Computed values

When the C-Nb pair (C_O–Nb_Zr) in monoclinic zirconia (charge 0, spin 1/2, on the O site with 4 Zr at a mean 2.21 Å, about C1 symmetry, nucleus: Zr with 6 O at 2.04 to 2.29 Å and 1 C at 2.38 Å, 2.38 Å from the atom with the most spin) is calculated with DD-PBE0 on HSE06 geometries (remark: hardly checked against measurements for such a metal; this charge is never the stable one; the isotropic part lacks core polarization), the ⁹¹Zr dipolar hyperfine term T (A∥ = a_iso + 2T) is -13.0 MHz. When F on O's site next to F on O's site in HfZrO4 (Pc) (polar orthorhombic phase, Hf and Zr in alternate (001) planes, charge +1, spin 1/2, on the O site with 1 Hf and 2 Zr at a mean 2.11 Å and the O site with 2 Hf and 1 Zr at a mean 2.11 Å, about C1 symmetry, nucleus: Zr with 7 O at 2.06 to 2.26 Å, 3.42 Å from the atom with the most spin) is calculated with DD-PBE0 on HSE06 geometries (remark: hardly checked against measurements for such a metal; this charge is never the stable one; the orbital term is left out, and may be large; the isotropic part lacks core polarization), the ⁹¹Zr dipolar hyperfine term T (A∥ = a_iso + 2T) is 1.19 MHz.